First-principles data

Zr₃S₂Se₄ (R3) was studied in MN12-L, where its hole eff. mass (directional harmonic avg.) equals 0.663 mₑ. CrB-type VB (Cmcm) was studied in HSE, where its lowest q = 0 optical phonon frequency ν_opt (minus sign if imaginary) equals 268.2 cm-1.